Calculated properties

Q: What does HSE06 give for interstitial hydrogen in amorphous indium tin zinc oxide (In:Sn:Zn = 3:1:2) (structure 2, 145 atoms per cell, EF = EC, μ = ½E(H2)) (remark: a learned potential made the glass; the activation energy is too high, to judge by measurements on In-Ga-Zn oxides)?
A: The E_form,min + E_mig (long-range), charge +1 is -0.30 eV.

Task: estimate the HSE06 (relaxed in HSE06) result for interstitial hydrogen in amorphous indium silicon zinc oxide (In:Si:Zn = 3:1:2) (sample mean, EF at the conduction-band edge, referenced to ½H2) (remark: a learned potential made the glass; the activation energy is too high, to judge by measurements on In-Ga-Zn oxides).
Answer: E_form,min + E_mig (long-range), charge +1 0.29 eV

Task: estimate the HISS result for interstitial hydrogen in amorphous indium hafnium zinc oxide (In:Hf:Zn = 3:1:2) (structure 3, 145 atoms per cell, EF = EC, μ = ½E(H2)) (remark: a learned potential made the glass; the activation energy is too high, to judge by measurements on In-Ga-Zn oxides).
Answer: E_form,min + E_mig (long-range), charge +1 0.73 eV

Q: What does HSE06 give for interstitial H in amorphous In-Ge oxide (In:Ge = 5:1) (155-atom sample no. 5, Fermi level at the conduction band minimum, against ½H2) (remark: a learned potential made the glass; the activation energy is too high, to judge by measurements on In-Ga-Zn oxides)?
A: The E_form,min + E_mig (long-range), charge +1 is -0.32 eV.

Q: What does DD-PBE0 give for interstitial H in amorphous In-Ti oxide (In:Ti = 5:1) (155-atom sample no. 4, Fermi level at the conduction band minimum, against ½H2) (remark: a learned potential made the glass; the activation energy is too high, to judge by measurements on In-Ga-Zn oxides)?
A: The E_form,min + E_mig (long-range), charge +1 is 0.62 eV.